crystal	symmetry	system	functional	remark	result
gas-phase dissociative electron attachment e⁻ + Si(CH2SiMe3)(OMe)3 → Si(CH2SiMe3)(OMe)2⁻ + OCH3	-	-	ωB97M-V//ωB97X-D3(BJ)	not checked against measurements	thermochemical onset at 0 K 3.87 eV
VSi2 (10-12) surface	P6222	outer planes as cut: VSi/V/VSi/Si at depths of 0.0/0.4/0.8/1.2 Å	rev-vdW-DF2	not checked against measurements	surface energy γ (at mid-range chemical potentials) 3.1 J m-2; surface energy γ (Si-poor limit) 3.0 J m-2; surface energy γ (Si-rich limit) 3.2 J m-2